Calculated properties

NbB in Fm-3m, No. 225 by r2SCAN -> heat of formation -0.69 eV per atom
Zn6Ti36BN24 in Cm, No. 8, spin-paired calculation by r2SCAN -> heat of formation -1.48 eV per atom
Ta5S2 in I4/mmm, No. 139 by rev-vdW-DF2 -> heat of formation -0.55 eV per atom
HoHfGe in P4/nmm, No. 129 by LDA -> heat of formation -0.71 eV per atom
TaRh2 in Pnma, No. 62 by r2SCAN -> heat of formation -0.62 eV per atom
SrPt4P6 in C2/c by r2SCAN+rVV10 -> heat of formation -0.92 eV per atom
DyMg2Cr3S8 in R-3m, No. 166 by r2SCAN+rVV10 -> heat of formation -1.44 eV per atom
MgHg4Te5 in I-4, No. 82 by HSE06 -> heat of formation -0.43 eV per atom
HoPtBi in F-43m, No. 216 by r2SCAN -> heat of formation -1.18 eV per atom
Ag2BeSnSe4 in I-42m, No. 121 by r2SCAN -> heat of formation -0.41 eV per atom
monoclinic SiAs by optB86b-vdW -> heat of formation -0.07 eV per atom
Mg2CrGa3 in Cmcm, No. 63 by r2SCAN -> heat of formation -0.19 eV per atom
Cd4GeS6 in Cc by HSE06 -> heat of formation -0.66 eV per atom
Na3BN2 in P21/c, No. 14 by r2SCAN -> heat of formation -0.66 eV per atom
LuVO4 in Cmcm by r2SCAN -> heat of formation -3.17 eV per atom
TiPd7Pb2 in I4/mmm by r2SCAN -> heat of formation -0.41 eV per atom
Zr16GeSi7 in I422, No. 97 by r2SCAN -> heat of formation -0.82 eV per atom
Ca4Zr3V8WO32 in Cm, No. 8 by r2SCAN -> heat of formation -2.93 eV per atom
Nb5S8 in C2/m, No. 12 by r2SCAN+rVV10 -> heat of formation -1.30 eV per atom
La3Mg4Rh4 in Immm, No. 71 by r2SCAN -> heat of formation -0.56 eV per atom
MgZr(BO3)2 in R-3, No. 148 by HSE06 -> heat of formation -2.92 eV per atom
ZnGaAlSe4 in I-4, No. 82 by r2SCAN -> heat of formation -0.88 eV per atom
LiY(SeO4)2 in I-4, No. 82 by r2SCAN -> heat of formation -1.65 eV per atom
CaNiGe2O6 in C2/c by HSE06 -> heat of formation -2.03 eV per atom